At the rev-vdW-DF2 level, the reaction Co(Cp)* → Co(cyclo[CCHCHCHCH])* + H* on Co/Si-terminated CoSi2(110) shows a C–H distance in the transition state, breaking bond of 1.80 Å, a ν_imag of the transition state (magnitude, slab frozen) of 656 cm-1, a q_ads(TS), net Bader charge of -0.91 e and a ZPE difference between transition state and initial state of -0.17 eV.
At the rev-vdW-DF2 level, the reaction Rh(cod)(Cp)* → Rh(cyclo[CCHCHCHCH])(cod)* + H* on Rh(211) precovered with 1.1 (Cp) per nm² (1.78 nm² cell, cod: 1,5-cyclooctadiene) shows a C–H distance in the transition state, breaking bond of 1.56 Å, a ν_imag of the transition state (magnitude, slab frozen) of 798 cm-1, a q_ads(TS), net Bader charge of -0.44 e and a ZPE difference between transition state and initial state of -0.17 eV.
According to rev-vdW-DF2, the decomposition of surface-bound HCOOH to surface-bound COOH and H on Mo(110) with 3.6 coadsorbed PF3 per nm² (in-plane cell area 1.12 nm²) has a C–H distance in the transition state, breaking bond of 1.45 Å, a ν_imag of the transition state (magnitude, slab frozen) of 634 cm-1, a q_ads(TS), net Bader charge of -0.87 e and a ZPE difference between transition state and initial state of -0.16 eV.
At the rev-vdW-DF2 level, the surface reaction CH3CH2I_ads → CH3CHI_ads + H_ads on Ru(0001) with 11.8 × 10¹⁴ cm⁻² of preadsorbed F (in-plane cell area 1.02 nm²) (remark: the barrier may be far too high, as the path may not begin at the reactant's lowest pose) shows a C–H distance in the transition state, breaking bond of 1.66 Å, a ν_imag of the transition state (magnitude, slab frozen) of 652 cm-1, a q_ads(TS), net Bader charge of 0.41 e and a ZPE difference between transition state and initial state of -0.16 eV.